First-principles data

Crystal	Space group	Case	Functional	Result
Ag3SiTe4	Pmn2_1	neutral Te-site vacancy (VTe) (site 2 of 3), 32 atoms/cell	r2SCAN+SOC	N(E) within ~0.4 eV of E_F 0.376 states/eV per atom
CuIn4	C2/m	-	r2SCAN	N(E) within ~0.4 eV of E_F 0.370 states/eV per atom
SnPb2Se4	Cm	-	LDA	N(E) within ~0.4 eV of E_F 0.329 states/eV per atom
MgCu2SiS3Se	Cm	Cl at the S position (ClS) (site 1 of 2), on 1 of 15 sublattice sites	r2SCAN	net spin magnetisation per cell 1 μ_B; maximum local spin moment 0.263 μ_B